[CCSD(T)//ωB97X-D3(BJ)] the gas-phase dissociative electron attachment e⁻ + SiMe(SH) → SiMe⁻ + SH (remark: not checked against measurements): thermochemical threshold energy at 0 K = 2.93 eV
[r²SCAN-D4//ωB97X-D3(BJ)] the gas-phase dissociative ionization e⁻ + FeH2(CO)2 → FeH2(CO) + CO⁺ + 2 e⁻ (remark: not checked against measurements; a ground state's spin is unsure): thermochemical threshold energy at 0 K = 15.88 eV
[PBE0-D3(BJ)//ωB97X-D3(BJ)] gas-phase reaction of Ga(SH) with a free electron to produce Ga and the SH⁻ anion (remark: not checked against measurements): thermochemical threshold energy at 0 K = 1.35 eV
[CCSD(T)//ωB97X-D3(BJ)] the gas-phase dissociative electron attachment e⁻ + HfOCl2 → HfOCl + Cl⁻ (remark: not checked against measurements): thermochemical threshold energy at 0 K = 1.43 eV
[ωB97M-V//ωB97X-D3(BJ)] gas-phase ion-pair formation e⁻ + ZnCl(OtBu) → ZnCl⁻ + OtBu⁺ (rearranged) + e⁻ (remark: not checked against measurements): thermochemical threshold energy at 0 K = 7.29 eV
[B2GP-PLYP-D3(BJ)//ωB97X-D3(BJ)] gas-phase DEA reaction Si3Cl8 + e⁻ → SiCl3SiCl2SiCl2⁻ + Cl, parent molecule: octachlorotrisilane (remark: not checked against measurements): thermochemical threshold energy at 0 K = 1.31 eV
[r²SCAN-D4//ωB97X-D3(BJ)] gas-phase electron-impact dissociative ionization GeF3 + e⁻ → F⁺ + GeF2 + 2e⁻ (remark: not checked against measurements): thermochemical threshold energy at 0 K = 20.58 eV
[r²SCAN-D4//ωB97X-D3(BJ)] gas-phase dissociative ionization e⁻ + SnMe3Ph → SnMe2Ph + CH3⁺ + 2 e⁻ (remark: not checked against measurements): thermochemical threshold energy at 0 K = 12.80 eV
[CCSD(T)//ωB97X-D3(BJ)] gas-phase electron-impact dissociative ionization TiH3(SH) + e⁻ → SH⁺ + TiH3 + 2e⁻ (remark: not checked against measurements): thermochemical threshold energy at 0 K = 13.71 eV
[B2GP-PLYP-D3(BJ)//ωB97X-D3(BJ)] gas-phase electron-impact dissociative ionization RuF2Cl2 + e⁻ → Cl⁺ + RuF2Cl + 2e⁻ (remark: not checked against measurements; a ground state's spin is unsure): thermochemical threshold energy at 0 K = 15.07 eV
[B2GP-PLYP-D3(BJ)//ωB97X-D3(BJ)] dissociative electron ionisation of an isolated MoSF4 molecule into MoF4⁺, atomic sulfur and 2 outgoing electrons (remark: not checked against measurements): thermochemical threshold energy at 0 K = 13.57 eV
[PBE0-D3(BJ)//ωB97X-D3(BJ)] the gas-phase dissociative electron attachment e⁻ + InH(NEtMe) → In(NEtMe) + H⁻ (remark: not checked against measurements): thermochemical threshold energy at 0 K = 0.47 eV
[CCSD(T)//ωB97X-D3(BJ)] gas-phase dissociative ionization e⁻ + BMe2(NEtMe) → BMe2⁺ + NEtMe + 2 e⁻ (remark: not checked against measurements): thermochemical threshold energy at 0 K = 11.39 eV
[B2GP-PLYP-D3(BJ)//ωB97X-D3(BJ)] gas-phase dissociative electron attachment e⁻ + SeH(tBu) → Se(tBu) + H⁻ (remark: not checked against measurements): thermochemical threshold energy at 0 K = 2.63 eV
[r²SCAN-D4//ωB97X-D3(BJ)] gas-phase DEA reaction MnBr(CO)3 + e⁻ → Mn(CO)3⁻ + Br (remark: not checked against measurements; the double hybrid and the other functionals disagree; a ground state's spin is unsure): thermochemical threshold energy at 0 K = 2.13 eV
[ωB97M-V//ωB97X-D3(BJ)] gas-phase electron-impact dissociative ionization SnCl2Br + e⁻ → Cl⁺ + SnClBr + 2e⁻ (remark: not checked against measurements): thermochemical threshold energy at 0 K = 14.89 eV